Computed values

compound & space group & theory & result \\
\hline
C₁₀H₈N₂O₇P₂Sn₃ & P1̄, #2 & HSE06 & calculated band gap 2.7 eV \\
Sc₃AuGa₃ intermetallic & Imm2, #44 & r²SCAN & C44 60.2 GPa; C55 40.9 GPa; C66 79.1 GPa \\